Calculated properties

We ran HSE06 on the Ag<sub>Al</sub> defect in wurtzite AlN (P6<sub>3</sub>mc, no. 186) (charge 0, spin 1, about C1 symmetry, nucleus: Al with 4 N at 1.87 to 1.89 Å, 1.87 Å from the atom with the most spin, the lower in axial coupling's size of 2 such) and found that its ²⁷Al C<sub>Q</sub> is -2.72 MHz, its quadrupolar asymmetry parameter η<sub>Q</sub> is 0.24, its integrated spin magnetization in the atom's Voronoi volume is -0.001 electrons, its net s-electron spin within the atom's projector augmented-wave sphere is -0.002 electrons, its local p-channel spin population (PAW-sphere projection) is -0.003 electrons and its N<sub>d</sub>↑ − N<sub>d</sub>↓ in the atom's PAW sphere is 0.003 electrons.